Calculated properties

r²SCAN predicts that NbInN2 (P63/mmc, No. 194) has an enthalpy of formation of -0.49 eV atom⁻¹.
r2SCAN+rVV10 predicts that Al7In3Sb10 (Cm, No. 8) has a theoretical density of 4.74 g cm⁻³, a decomposition energy (negative if stable) of 8 meV per atom and an energy of cohesion of 3.32 eV atom⁻¹.
r2SCAN+rVV10 predicts that RbCuSe (Pnma) has a magnetization M of 0.00 μB/atom.
r2SCAN+rVV10 predicts that the (1 1 1) SnGeTe2 surface (Pm, No. 6) has a specific surface energy of 0.37 J/m2.